DFT results

Q: What does r2SCAN+rVV10 give for amorphous Al55Si45 oxynitride with 29% N (remark: a learned potential made the glass)?
A: The mass density (ρ) is 2.912 g/cm3, the tensile modulus is 158 GPa, the mean number of nearest neighbours around a cation is 4.13, the bond length (mean) is 1.759 angstrom and the formation energy per atom (E_form) is -2.48 eV per atom.

Task: estimate the r2SCAN+rVV10 result for melt-quenched amorphous (SnO2)0.601(ZnO)0.363(In2O3)0.036 (remark: a learned potential made the glass).
Answer: mass density (ρ) 6.381 g/cm3, tensile modulus 113 GPa, mean number of nearest neighbours around a cation 5.38, bond length (mean) 2.058 angstrom and formation energy per atom (E_form) -1.71 eV per atom

Q: What does r2SCAN+rVV10 give for melt-quenched amorphous (Al2O3)0.224(HfO2)0.342(TiO2)0.342(Sc2O3)0.092 (remark: a learned potential made the glass)?
A: The mass density (ρ) is 5.416 g/cm3, the tensile modulus is 140 GPa, the mean number of nearest neighbours around a cation is 5.66, the bond length (mean) is 1.986 angstrom and the formation energy per atom (E_form) is -3.46 eV per atom.

Q: What does r2SCAN+rVV10 give for melt-quenched amorphous (Al2O3)0.242(HfO2)0.41(ZrO2)0.348 (remark: a learned potential made the glass)?
A: The mass density (ρ) is 6.081 g/cm3, the tensile modulus is 141 GPa, the mean number of nearest neighbours around a cation is 5.70, the bond length (mean) is 2.018 angstrom and the formation energy per atom (E_form) is -3.51 eV per atom.

Q: What does DFT (r2SCAN) give for a-Co50Nb20Ni15Si15 (at.%) (remark: a learned potential made the glass)?
A: The mass density (ρ) is 8.278 g/cm3, the mean coordination number is 12.3, the bond length (mean) is 2.594 angstrom and the formation energy per atom (E_form) is -0.140 eV per atom.

Task: estimate the a learned potential result for melt-quenched amorphous Ge16.5Se70.1S13.4 (at.%).
Answer: mass density (ρ) 3.747 g/cm3, atomic number density ρ0 31.49 atoms/nm³ and mean coordination number 2.333

Task: estimate the r2SCAN+rVV10 result for amorphous Ge28Te60Se12 (remark: a learned potential made the glass).
Answer: mass density (ρ) 5.223 g/cm3, tensile modulus 19.9 GPa, mean coordination number 2.61, bond length (mean) 2.623 angstrom and formation energy per atom (E_form) 0.0151 eV per atom

Q: What does r2SCAN+rVV10 give for amorphous As26Ge14S60 (remark: a learned potential made the glass)?
A: The mass density (ρ) is 2.972 g/cm3, the tensile modulus is 14.4 GPa, the mean coordination number is 2.54, the bond length (mean) is 2.271 angstrom and the formation energy per atom (E_form) is -0.161 eV per atom.

Task: estimate the r2SCAN+rVV10 result for amorphous Zn66Hf25Al9 oxide (remark: a learned potential made the glass).
Answer: mass density (ρ) 6.651 g/cm3, tensile modulus 108 GPa, mean number of nearest neighbours around a cation 4.70, bond length (mean) 2.007 angstrom and formation energy per atom (E_form) -2.40 eV per atom

Task: estimate the r2SCAN+rVV10 result for amorphous Hf37Ta30Nb25Y8 oxide (remark: a learned potential made the glass).
Answer: mass density (ρ) 7.203 g/cm3, tensile modulus 96.7 GPa, mean number of nearest neighbours around a cation 6.01, bond length (mean) 2.047 angstrom and formation energy per atom (E_form) -3.28 eV per atom

Task: estimate the a learned potential result for amorphous Ge31As27S37.4Se4.6.
Answer: mass density (ρ) 3.713 g/cm3, atomic number density ρ0 38.30 atoms/nm³ and mean coordination number 2.874

Q: What does r2SCAN+rVV10 give for melt-quenched amorphous In₂₈.₅Zn₉.₅Sn₃.₃O₅₈.₈ (remark: a learned potential made the glass)?
A: The mass density (ρ) is 6.589 g/cm3, the tensile modulus is 102 GPa, the mean number of nearest neighbours around a cation is 5.33, the bond length (mean) is 2.123 angstrom and the formation energy per atom (E_form) is -1.72 eV per atom.